{"compound": "Bi₂Ni", "space_group": "Pa3̄, #205", "system": "(110) face, t_film = 4.6 Å", "method": "vdW-DF3-opt1", "remark": "doubtful: it includes the strain energy of another functional's geometry", "surface energy [J/m2]": 0.5}
{"compound": "Ga₃In₃Sr₂Zn₂", "space_group": "C2, #5", "method": "r²SCAN", "volume [Å³/atom]": 23}
{"compound": "AuFeSc₂", "space_group": "P4/mmm, #123", "system": "neutral Fe vacancy (V(Fe)), vs. pure elements, 32 atoms/cell", "method": "HSE06", "remark": "doubtful: it includes the strain energy of another functional's geometry", "formation energy [eV]": 0.2}
{"compound": "S₈TaV₂W", "space_group": "Pmm2, #25", "system": "substitutional Al impurity at the vanadium site (Al(V)) (site 1 of 2), 1-in-4 replacement", "method": "rVV10", "density of states within about 0.4 eV of the Fermi level [states/eV per atom]": 0.544, "spin polarisation near the Fermi level [%]": 1.17, "largest spin moment on one atom [μB]": 0.186}